Q: What does PBEsol give for a neutral Pt-on-Sn antisite in CoPt9Sn2 (space group P4/mmm) (24-atom cell) (remark: not the ground state)?
A: The density of states within about 0.4 eV of the Fermi energy is 1.004 states/eV per atom, the near-E_F spin polarization is -17.14 % and the highest spin moment of any atom is 2.182 Bohr magnetons.

Q: What does optPBE-vdW give for Sc₂Pd₂Sn (space group No. 127)?
A: The density of states within about 0.4 eV of the Fermi energy is 0.603 states/eV per atom.

Task: estimate the M06-SX result for ZrTi₂Te₆ (space group No. 162).
Answer: calculated energy band gap 0.00 eV

Task: estimate the PBEsol result for neutral Al(Fe) in Fe₂GaAl (space group No. 123) (32-atom simulation cell).
Answer: average outward breathing displacement of the defect's nearest neighbours 0.106 Å and displacement d_max of the most displaced host atom 0.115 Å

Experimentally, Au (Fm-3m) has a work function of 5.2 eV (clean surface, UPS).
Q: What does HSE06 give for the fcc Au(101̄0) surface (11.1 Å thick)?
A: The WF is 4.95 eV.

Q: What does PBEsol give for HfTaSi₂C₄ (space group No. 156)?
A: The bulk modulus K is 192 GPa.

Q: What does HSE06 give for the Mg₅Pd₄Sn(110) surface (space group No. 123) (8.8 Å thick)?
A: The WF is 3.97 eV.

Q: What does r2SCAN give for Cu₅P₂ (space group No. 72)?
A: The calculated energy band gap is 0.00 eV.